First-principles data

PBE run on Al3Pt3Si4 (Im-3m) finished: total magnetic moment per atom = 0.00 Bohr magnetons per atom